Calculated properties

At the PBEsol ΔSCF on HSE06 geometries level, an Al atom (bonded to 5 O at 1.82 to 1.97 Å; 1.6 Å from the defect's centre; 0.1 Å into the amorphous HfO2 from the interface) at an O vacancy (charge +1; spin moment 1 μB; 1.7 Å into the amorphous HfO2 from the interface) in a stack of amorphous HfO2 on amorphous Al2O3 (remark: atoms' shifts narrowly missed their lab check; one small model of the interface; the mean of any spin-split line; includes a wider rearrangement of the stack; the carrier is trapped on other atoms nearby; the frozen core made Al's shifts 12% off in test molecules) shows an Al 2p core-level shift relative to the same atom in the defect-free structure of -0.10 eV.
At the transition-state theory on optB88-vdW//r²SCAN+rVV10 level, the reaction Ru(EtCp)2 → C14H17Ru* + H* (by C-H scission, on the surface's metal atoms; Ru(EtCp)2 = bis(ethylcyclopentadienyl)ruthenium) at a full inhibitor layer of dichlorodimethylsilane (bound by SiMe2Cl2 → SiC2H6Cl* + Cl*; 1.7 per nm²), less one molecule per cell, on bare TiN(100) slab (1.78 nm² cell, gas at 10 Pa) (remark: not checked against measurements; assumes that the H is carried off; from a constrained structure, not a true saddle; its electronic state is in doubt; other bonds change too; with estimated vibrations) shows a log10 of the net rate per site in s⁻¹ at 150 °C, for this reaction in the absence of competing ones of 1.4, a log10 of the net rate per site in s⁻¹ at 250 °C, for this reaction in the absence of competing ones of 2.9 and a log10 of the net rate per site in s⁻¹ at 350 °C, for this reaction in the absence of competing ones of 2.4.
According to DFT (r2SCAN), a Zn atom (bonded to 5 O; to 4 O without the defect; 2.46 Å from the defect) at interstitial H (charge +1; as a hydroxyl; nearest metals Zn at 2.5 Å, Zn at 2.5 Å, In at 2.5 Å, Ga at 2.8 Å and Ga at 2.8 Å) in amorphous In-Ga-Zn oxide (In:Ga:Zn = 4:2:3) (remark: such values missed their lab check; a learned potential made the glass) has a ⁶⁷Zn quadrupole coupling C_Q (eQV_zz/h) of -12.7 MHz and an electric field gradient asymmetry parameter of 0.38.
According to r²SCAN+rVV10, one Kr atom in Si$_{36}$F$_8$O$_{68}$ model of FSG (SiOF) containing 7 atom % F (at one cell's lowest site, centred 3.3 Å from the nearest atom of the undisturbed glass, closest contact Kr to F 3.32 Å, at rest) (remark: the glass is a bond-switching model) has a guest harm. vib. freq. (highest, glass fixed) of 50 cm-1, an ω$_{harm}$ of the guest (2nd highest mode, fixed host) of 40 cm-1 and a 3rd highest harmonic frequency of the guest (host atoms fixed) of 30 cm-1.
At the HSE06 on r²SCAN+rVV10 geometries level, polar orthorhombic (Pca21) Hf$_{0.5}$Zr$_{0.5}$O$_2$ with In on 6.25% of the cation sites and Ta on 6.25% of the cation sites (stress-free, one quasi-random Hf14Zr14In2Ta2O64 cell, lowest unconstrained path found for polarization reversal in 32 formula units) (remark: not checked against measurements) shows an activation barrier for ferroelectric switching of 60.7 meV per formula unit.
According to ωB97M-V//ωB97X-D3(BJ), the gas-phase dissociative electron attachment e⁻ + InCl(NMe3) → In(NMe3) + Cl⁻ (remark: not checked against measurements) has a thermochemical threshold at 0 K of 1.05 eV.
According to harmonic transition-state theory on RPBE//rev-vdW-DF2, the reaction cyclo[CH(SiCl2)CHCHCHCH]* → (Cp)* + SiCl2* on Si-terminated CoSi2(111) has a log10 k$_f$(200 °C) in s⁻¹ of 9.9, a log10 k$_f$(300 °C) in s⁻¹ of 10.6, a log10 k$_f$(400 °C) in s⁻¹ of 11.1 and a log10 of the site-normalized backward rate constant in s⁻¹ at unit coverages, 300 °C of 7.5.
According to r²SCAN+rVV10, a substrate-free ultrathin film of anatase-type TiO$_2$ (parent space group I41/amd, (100) orientation, 8 cation layers) (2×1 cell, with 2 × (O replaced by 2 F) on each face per 72 Å² cell) (remark: not checked against measurements; these methods wrongly put other TiO2 phases below rutile) has an energy relative to the bulk rutile (P42/mnm) phase and free HF and H2O at 0 K of 49.5 meV per cation and an E$_{bulk}$(parent crystal) − E$_{bulk}$(rutile, P42/mnm) of -4.3 meV per cation.